* amorphous phase of In-Ga-Zn-O with 2:1:3 cation stoichiometry, O atom (bonded to 2 In and 1 Ga; 2.68 Å from the defect) at interstitial H (charge -1; as a hydroxyl; nearest metals Zn at 2.5 Å, Zn at 2.5 Å, In at 2.7 Å, Ga at 2.7 Å and Zn at 3.2 Å): DFT (r2SCAN) (remark: not checked against measurements; a learned potential made the glass; it may ionize in a larger cell; metals trap two of the electrons, and in HSE06 such forms are almost never as stable as charge +1; without the cell's charged background, about 0.2 eV higher per unit of positive charge; with the core hole its sign may differ) O 1s XPS binding energy shift (initial-state approximation) referenced to the mean of all O sites in the defect-free film 0.17 eV, O 1s BE shift (initial state only, same atom, defective minus pristine) 0.07 eV
* amorphous gallium-zinc oxide (2:1 Ga:Zn), O atom (bonded to 2 Ga and 1 Zn; 3.17 Å from the defect) at an O vacancy (charge 0; the missing O was bonded to 3 Ga; nearest metals Ga at 1.3 Å, Ga at 1.8 Å, Ga at 2.9 Å, Zn at 3.4 Å and Ga at 3.5 Å): DFT (r2SCAN) (remark: not checked against measurements; a learned potential made the glass; includes a lasting rearrangement of the glass; with the core hole its sign may differ) O 1s XPS binding energy shift (initial-state approximation) referenced to the mean of all O sites in the defect-free film -0.44 eV, O 1s BE shift (initial state only, same atom, defective minus pristine) -0.28 eV
* low-density non-crystalline InGaZnO4 (mass density 5.24 g/cm³), O atom (bonded to 2 In, 1 Ga and 1 Zn; 3.46 Å from the defect) at an O vacancy holding one H (charge -1; as H on metal; the missing O was bonded to 1 In, 1 Ga and 1 Zn; nearest metals Ga at 1.5 Å, Zn at 1.7 Å, In at 2.3 Å, Zn at 3.0 Å and Zn at 3.3 Å): DFT (r2SCAN) (remark: not checked against measurements; a learned potential made the glass; it may ionize in a larger cell; metals trap two of the electrons, and in HSE06 such forms are almost never as stable as charge +1; without the cell's charged background, about 0.2 eV higher per unit of positive charge; with the core hole its sign may differ) O 1s XPS binding energy shift (initial-state approximation) referenced to the mean of all O sites in the defect-free film -0.02 eV, O 1s BE shift (initial state only, same atom, defective minus pristine) -0.07 eV
* amorphous Ga-Zn oxide (Ga:Zn = 1:2), O atom (bonded to 1 Ga and 2 Zn; 2.64 Å from the defect) at an O vacancy holding one H (charge +1; as H on metal; the missing O was bonded to 1 Ga and 2 Zn; nearest metals Ga at 1.7 Å, Zn at 2.0 Å, Zn at 2.1 Å, Ga at 3.0 Å and Zn at 3.4 Å): DFT (r2SCAN) (remark: not checked against measurements; a learned potential made the glass; without the cell's charged background, about 0.2 eV higher per unit of positive charge; with the core hole its sign may differ) O 1s XPS binding energy shift (initial-state approximation) referenced to the mean of all O sites in the defect-free film -0.52 eV, O 1s BE shift (initial state only, same atom, defective minus pristine) 0.28 eV
* amorphous phase of In-Ga-Zn-O with 2:1:2 cation stoichiometry, O atom (bonded to 1 In, 1 Ga and 1 Zn; 2.46 Å from the defect) at interstitial H (charge +1; as a hydroxyl; nearest metals Zn at 2.4 Å, In at 2.7 Å, In at 2.7 Å, In at 2.8 Å and Zn at 2.9 Å): DFT (r2SCAN) (remark: not checked against measurements; a learned potential made the glass; without the cell's charged background, about 0.2 eV higher per unit of positive charge; with the core hole its sign may differ) O 1s XPS binding energy shift (initial-state approximation) referenced to the mean of all O sites in the defect-free film -0.37 eV, O 1s BE shift (initial state only, same atom, defective minus pristine) -0.17 eV